Calculated properties

With MGGAC, we obtain for NaCrS₂ (sodium chromium disulfide) in P-3m1 a max. atomic spin moment ms of 3.013 Bohr magnetons. Measurements on NaCrS2 (R-3m) find an ordered moment of 2.48 μB (for Cr, powder neutron diffraction).